Ca3PdCu (P21/m, #11) by r2SCAN+rVV10 => magnetic moment per atom 0.00 μB per atom
SrMg (Pm-3m, #221) by r²SCAN => magnetic moment per atom 0.00 μB per atom
Cu2CdIn2Se5 (Cm, #8) by r2SCAN+rVV10 => magnetic moment per atom 0.00 μB per atom
RbYMnWO6 (P21) by r2SCAN+U+rVV10 => magnetic moment per atom 0.00 μB per atom
K2NaFeO3 (C2/m, #12) by r²SCAN => magnetic moment per atom 0.00 μB per atom
LaNi4Pt (F-43m, #216) by r²SCAN => magnetic moment per atom 0.37 μB per atom
Th2Al (I4/mcm) by r²SCAN => magnetic moment per atom 0.00 μB per atom
RuSn (Pm-3m) by r²SCAN => magnetic moment per atom 0.00 μB per atom
Ni6GaSi (P4/mmm, #123) by r²SCAN => magnetic moment per atom 0.16 μB per atom
Gd7TmV8F48 (Fm-3m, #225) by r2SCAN+U (remark: 4f moments left out; the magnetic order is undecided) => magnetic moment per atom 0.52 μB per atom
Cu20O8(NO4)(AsO4)7 (P1) by r2SCAN+U => magnetic moment per atom 0.00 μB per atom
D0a Cu3Al by r²SCAN => magnetic moment per atom 0.00 μB per atom
MgGa2O4 (P21/c, #14) by r²SCAN => magnetic moment per atom 0.00 μB per atom
La3Al5O12 garnet by r²SCAN => magnetic moment per atom 0.00 μB per atom
Ca2Al2SiO7 (P-421m, #113) by r²SCAN => magnetic moment per atom 0.00 μB per atom
ScAg3Zn8 (Pm-3m) by r²SCAN => magnetic moment per atom 0.00 μB per atom
BaRhBi (C2/m, #12) by r²SCAN => magnetic moment per atom 0.00 μB per atom
TbMn2Si2 (I4/mmm, #139) by r²SCAN (remark: 4f moments left out) => magnetic moment per atom 0.00 μB per atom [lab value: saturation moment per atom = 1.12 μB (ThCr2Si2 type, powder, 4.2 K, at 20 kOe, Faraday method)]
InIrO4 (Cmmm) by GGA-PBEsol => magnetic moment per atom 0.00 μB per atom
Sr2Ni (C2/m, #12) by r²SCAN (remark: the magnetic order is undecided) => magnetic moment per atom 0.08 μB per atom
ordered DySe0.5S0.5 (R3m, #160) by r²SCAN (remark: 4f moments left out) => magnetic moment per atom 0.00 μB per atom
Ba3InN (C2/m, #12) by r²SCAN => magnetic moment per atom 0.00 μB per atom
Zn16CO15 (Cm) by B3LYP => magnetic moment per atom 0.00 μB per atom
Ti8O13 (R-3, #148) by r2SCANh => magnetic moment per atom 0.00 μB per atom